monoclinic Sn2Ga2In7 in C2/m by r2SCAN => reflectance (450 nm) 88 %, reflectance (550 nm) 88 %, reflectance (633 nm) 88 %, reflectance (650 nm) 88 %
orthorhombic Pt2BaB in Ima2 by r2SCAN => colour CIELAB (L*) 72, colour CIELAB (a*) 6, colour CIELAB (b*) 5, colour CIELAB (C*) 8
orthorhombic AlTb2 in Pnma by r2SCAN => mean Bader basin volume (Tb) 22.4 Å³, mean Bader basin volume (Al) 34.8 Å³
Ca2CuTeO6 in P21/c by r2SCAN+U => energy above hull 20 meV/atom, density 5.19 g/cm³, formation energy with spin-orbit coupling -2.114 eV/atom
tetragonal Ba2PoF2 in I4/mmm by r2SCAN+rVV10 => field gradient Vzz (F) 0.107 ×10²¹ V/m², field gradient's asymmetry (F) 0.00
orthorhombic VInBr3 in Pnma by r2SCAN+U+rVV10 shifted to the HSE06 gap => refractive index at long wavelengths 2.23, electronic permittivity 4.98, refractive index at 589 nm 2.37, birefringence at long wavelengths 0.056, birefringence at 589 nm 0.122, onset of direct absorption at 1 per μm 2.46 eV
tetragonal In2SrSe4 in I422 by HSE06 => theoretical band gap 2.63 eV
trigonal Pt4Pd7Ir in P-3m1 by r2SCAN => mean Bader basin volume (Ir) 15.3 Å³, mean Bader basin volume (Pd) 14.3 Å³, mean Bader basin volume (Pt) 16.0 Å³